Simulation summary

At the VASP (PBE) level, the NV⁻ colour centre in diamond with strain components (−0.5%, −0.5%, −0.5%) shows a zero-field splitting D of 3041 MHz, a rhombic splitting E of 0.496 MHz and a dipolar coupling b of ¹³C at C1 of 26.6 MHz.
At the PBE spin-spin tensor level, the negatively charged NV center in cubic SiC with a side C atom, a back Sn atom and strain components of +0.5%, +0.5% and 0% shows a zero-field splitting D of 1125 MHz and a rhombic splitting E of 696 MHz.